With HSE06 hybrid DFT, we obtain for H interstitial in amorphous In-Ga-Zn-O (In:Ga:Zn = 10:1:1) (remark: a learned potential made the glass; not checked against measurements; the RPA puts such levels lower in energy) a standard deviation over sites of the (+1/-1) transition level (only hydride configurations counted for charge -1) of 0.22 eV.
Calculations on a C atom (bonded to 3 H and O) of intact adsorbed MeOH on beta-Si3N4 (10-10) (clean surface) (θ = 0.76 nm⁻²) with r²SCAN ΔSCF on r²SCAN+rVV10 geometries (remark: its lab check passed, but had no case like this; less sure, as electrons probably drifted into a level that the hole pulls down) yield a binding energy Eb of the carbon 1s level with respect to the vacuum level of the surface without adsorbates (calibrated to one measured line) of 293.94 eV.
With r²SCAN with semicore states, we obtain for an O atom (bonded to 1 In and 2 Ga at 1.87 to 2.17 Å) in a-InGaO (In:Ga = 2:1) (melt-quench model no. 5, without defects) (remark: such values missed their lab check; a learned potential made the glass) an electric quadrupole coupling constant C_Q of the O-17 nucleus of 5.20 MHz.
Calculations on Ge on Zr's site next to Sc on Zr's site in monoclinic ZrO2 (P21/c) (charge 0, spin 1/2, about C1 symmetry, nucleus: Zr with 7 O at 2.08 to 2.22 Å, 3.17 Å from the atom with the most spin) with r²SCAN on HSE06 geometries (remark: a lower, rearranged state exists; the isotropic part is numerically unsure by about 3 MHz; the isotropic part lacks core polarization; in a test radical the isotropic part was over 25% off the all-electron value) yield an a_iso(⁹¹Zr) of 5.13 MHz.
With r²SCAN+rVV10//rev-vdW-DF2, we obtain for the reaction Ni(CH3CH(CH2)CH3)(tmeda)Cl* → Ni(tmeda)Cl* + CH3CH(CH2)CH3* on Al-terminated NiAl(100) (tmeda: tetramethylethylenediamine) (remark: the same calculation in rev-vdW-DF2 missed its lab check; no saddle, as the path falls straight to the products; further bonds break past the saddle; the top lies below the separated reactants or products) an activation energy along the proposed path, from the adsorbed reactant of -0.39 eV.
With ωB97X-D3(BJ), we obtain for gaseous MnCp(CO)(NCMe)⁻ (quartet, rearranged, anion of: (acetonitrile)(carbonyl)(cyclopentadienyl)manganese) (remark: a ground state's spin is unsure) a shortest manganese–carbon distance of 1.875 angstrom and a Mn-N internuclear distance of 2.019 angstrom.
With harmonic transition-state theory on rev-vdW-DF2, we obtain for SiH3N(CH3)2* → N(CH3)2* + SiH3* on acac-precovered (2.6 nm⁻²) Co/Si-terminated CoSi(100) (1.56 nm² cell, acac: acetylacetonate) (remark: this method missed its lab check on clean surfaces' barriers; it may split as it lands; only an estimate, as no saddle converged; may be too fast, as any rise to the separated fragments isn't counted) a log10 k_fwd (s⁻¹) at 200 °C of -5.2, a log10 k_fwd (s⁻¹) at 300 °C of -2.6 and a log10 k_fwd (s⁻¹) at 400 °C of -0.7.
With ωB97M-V/SMD//B3LYP-D4, we obtain for the second transition state in the aqueous cleavage of the B-O bond of B(OH)2-OSi(OH)3 (a cluster model of borosilicate glass) by water (1 further explicit water, in pure water, associative path; at this point: B-O breaks and 2 H transfers) a WBI of the B–O bond to the leaving group of 0.62, a net atomic charge of the boron centre from intrinsic atomic orbitals of 0.90 e and a charge of the departing O atom in the intrinsic atomic orbital basis of -0.85 e.